Calculated properties

compound	symmetry	system	method	remark	result
(010)-oriented AlGa₂AsTe₃ surface	Cm	10.2 Å thick layer	HSE03	-	theoretical smallest direct gap 1.228 eV
CaCu4Zn2	I4/mmm	(101) surface, 11.7 Å film	HSE06 hybrid DFT	-	work function 4.3 eV
heterogenite-3R (HCoO₂)	-	(112̄0) facet, 11.4 Å thick layer	HSE06 hybrid DFT	-	ionization energy 6.4 eV
(001)-oriented Ra₂GeO₄ surface	I4/mmm	13.3 Å thick layer	HSE06 hybrid DFT	-	theoretical smallest direct gap 3.034 eV
Li5PS4Cl2	Amm2	Bi substituting for S (4-fold site), 25% Bi	DFT (PBEsol)	doubtful	net spin moment of the cell 0.327 μB; largest spin moment on one atom 0.081 μB
Ni₄Pt₃Co₂Fe₃	Pmm2	palladium substituting for nickel (next to 4 Fe, 2 Ni and 6 Pt), 1-in-16 replacement	PET-OMat-S (machine-learned potential)	-	substitution energy 0.2 eV
Cr₂SrKRbO₈	R3m	-	DFT (PBEsol)	doubtful: the cell and its end members may not have kept one structure	energy of mixing from K2SrCr2O8 and Rb2SrCr2O8 in the R-3m structure 2.455 meV/atom
ordered Ga₂Se₁.₅Te₁.₅	Cm	-	HSE06 hybrid DFT	-	formation energy -0.5 eV per atom
In₂Zn₃Se₆	P3m1	neutral copper at an interstitial site, 33 atoms per supercell	HSE06+D3(BJ)	doubtful	net spin moment of the cell 0.500 μB; largest spin moment on one atom 0.031 μB
SrAg2Te2	P-3m1	(10-11) surface, 7.1 Å film	HSE06 hybrid DFT	-	electron affinity 2.8 eV
(101̄0)-oriented Al₃Pd₄Zr surface	R3̄m	6.3 Å thick layer	rev-vdW-DF2	doubtful: it includes the strain energy of another functional's geometry	surface energy 1.8 J/m²
Al₇Ti	Fm3̄m	neutral aluminum vacancy (next to 12 Al), 32-atom cell, Al-rich growth conditions	SevenNet-0 (machine-learned potential)	-	formation energy 0.1 eV
CuIr₂Nb	I4/mmm	-	HISS	-	density of states within about 0.4 eV of the Fermi level 0.323 states/eV per atom
PtNi2Al3	P-3m1	(10-10) surface, 7.2 Å film	TM	doubtful: it includes the strain energy of another functional's geometry	surface energy 2.2 J/m²
Sn₂Pd₆Sc	P6̄2m	-	HISS	-	density of states within about 0.4 eV of the Fermi level 0.217 states/eV per atom
SnC	P3m1	neutral native tin interstitial, 30 atoms per supercell	HSE06@PBE	-	theoretical widest gap near the Fermi level 0.677 eV; theoretical gap between filled and empty levels 0.677 eV
(110)-oriented MgC₂ surface	P4₂/mnm	11.1 Å thick layer	HISS	-	ionization energy 7.7 eV
BiSc₂O₂	I4/mmm	-	r2SCAN meta-GGA	-	density of states within about 0.4 eV of the Fermi level 0.116 states/eV per atom
VZrHfS₆	Cm	free-standing 2D crystal, number of layers: 1	rVV10	-	theoretical band gap 0.0 eV
BiPd₂Sr	R3̄m	magnesium substituting for bismuth, 1-in-8 replacement	r2SCAN meta-GGA	-	substitution energy 0.1 eV
(112̄0)-oriented GaPtBa₂ surface	R3m	4.5 Å thick layer	r2SCAN meta-GGA	-	density of states within about 0.2 eV of the Fermi level 0.655 states/eV per atom
Au2In3	-	(0001) film, about 13 Å thick	r2SCAN meta-GGA	-	work function 3.9 eV
Ca5ZnPb3	P63/mcm	(11-20) surface, 9.4 Å film	HSE03	-	density of states within about 0.2 eV of the Fermi level 0.590 states/eV per atom
fluorite-type MgF₂	-	-	HLE16	-	hole mass (harmonic mean over directions) 2.392 m_e
UNaK₂Cl₆	Fm3̄m	-	DFT (PBEsol)	-	density 2.959 g/cm³; mean distance to the nearest neighbour 2.903 Å; lattice constant a 10.74 Å; mean distance from K to its 12 nearest neighbours 3.797 Å
Ga₂Al₂BaO₇	P6₃/m	-	TPSS	doubtful: it includes the strain energy of another functional's geometry	formation energy -2.6 eV per atom
ordered AgAlS₁.₅Se₀.₅	C2	phosphorus substituting for sulfur (site 1 of 2), 1-in-12 replacement	DFT-LDA	-	net spin moment of the cell 0.997 μB; largest spin moment on one atom 0.183 μB
Mg2CuAl	P4mm	-	DFT (PBEsol)	-	bulk modulus 61 GPa
(001)-oriented Sn₂Au₃Pd₂ surface	C2/m	7.7 Å thick layer	DFT (PBEsol)	-	surface energy 1.1 J/m²
NiCoMo₂	I4/mmm	neutral nickel vacancy, pure-element reservoirs, 32-atom supercell	SevenNet-l3i5 (machine-learned potential)	-	formation energy 1.9 eV
(110)-oriented Al₃CuAg₄ surface	P2/m	7.4 Å thick layer	DFT (PBEsol)	-	density of states within about 0.2 eV of the Fermi level 0.305 states/eV per atom
PtPd₂B₂	C2	-	PET-OMAD-S (machine-learned potential)	-	shear modulus (Hill average) 57.96 GPa; Young's modulus (Hill average) 159.4 GPa; highest zone-centre vibration of the computed cell 585.6 cm⁻¹; energy of mixing from Pt3B2 and Pd3B2 in the R-3c structure -8.555 meV/atom; Poisson's ratio (Hill average) 0.375; longitudinal speed of sound in a polycrystal 4.901 km/s